With HSE12, we obtain for rhombohedral IrCo(10-11) [R-3m] (6.8 Å film) a computed E<sub>gap</sub> of 0.00 eV.
Calculations on monoclinic Mg<sub>4</sub>AgAu<sub>5</sub>InHg [P2/m] with r2SCAN yield an Ag–neighbour distance averaged over the 14 closest atoms of 3.022 Å and an Au–neighbour distance averaged over the 14 closest atoms of 3.088 Å.
Calculations on orthorhombic MoSTe [Pmmn] with MS-PBEl yield a computed E<sub>gap</sub> of 0.90 eV.
With PBEsol, we obtain for rhombohedral Sr<sub>3</sub>Zn<sub>3</sub>Si<sub>2</sub>Ge [R32] a bulk modulus K of 54 GPa.
With SOGGA11, we obtain for Ir substituting for W in wolframite-type MgWO4 [P2/c] (1 in 8) (remark: doubtful: it includes the strain energy of another functional's geometry) an energy of substitution of 7.90 eV.
With WC, we obtain for cubic ordered RuGe<sub>0.5</sub>Si<sub>0.5</sub>(110) [Fm-3m] (8.4 Å film) (remark: doubtful) a DOS within ~0.2 eV of E<sub>F</sub> of 0.489 states/eV per atom.
Calculations on a neutral H vacancy defect (site 2 of 2) in monoclinic LiH<sub>3</sub>O<sub>2</sub> [C2/m] (48-atom cell) with LDA yield a cell spin magnetic moment of 1 Bohr magnetons and a largest local spin magnetic moment μ<sub>spin</sub> of 0.238 Bohr magnetons.
With r2SCAN+SOC, we obtain for rhombohedral SrZn<sub>3</sub>(11-20) [R-3m] (6.5 Å film) a γ<sub>surf</sub> of 0.85 J m-2.
Calculations on neutral antisite Mg on the Y sublattice in hexagonal Mg<sub>3</sub>YZn<sub>3</sub> [P6<sub>3</sub>/m] (28-atom cell) with PBEsol yield a DOS within ~0.4 eV of E<sub>F</sub> of 0.413 states/eV per atom.
With GAM, we obtain for NaCl-type CeO a DOS within ~0.2 eV of E<sub>F</sub> of 3.598 states/eV per atom and an avg. Fermi velocity v<sub>F</sub> of 0.728 10⁵ m/s.
With PBEsol, we obtain for a neutral C vacancy (site 2 of 3) in Ti4VAl2C3 [R3m] (40-atom cell, from the pure elements) a ΔE<sub>f</sub> of 2.30 eV.
Calculations on neutral antisite Ag on the Au sublattice (next to 3 Ag, 4 Au and 5 Zn) in triclinic Au<sub>5</sub>Ag<sub>4</sub>Zn<sub>4</sub> [P-1] (26-atom cell) with HSE06 (remark: doubtful) yield a DOS within ~0.4 eV of E<sub>F</sub> of 0.270 states/eV per atom.
With HSE06, we obtain for a neutral As vacancy defect in trigonal HfNi<sub>2</sub>As<sub>2</sub> [P-3m1] (30-atom cell) a DOS within ~0.4 eV of E<sub>F</sub> of 0.403 states/eV per atom.
Calculations on B substituting for C in Hf2CN [R3m] (1 in 7) with MACE-MPA-0 (machine-learned potential) yield an energy of substitution of 1.47 eV.
With HSE06, we obtain for a thin (110)-oriented layer of Mg<sub>3</sub>Zn<sub>2</sub>In (about 9 Å thick (on the ordered crystal's own axes), with Ag for the outermost Mg) a work function Φ of 4.01 eV.
Calculations on a neutral Zr vacancy defect (site 3 of 3) in monoclinic Zr<sub>2</sub>S<sub>3</sub> [C2/m] (30-atom cell, S-rich) with optB88-vdW (remark: doubtful: it includes the strain energy of another functional's geometry) yield a ΔE<sub>f</sub> of -1.79 eV.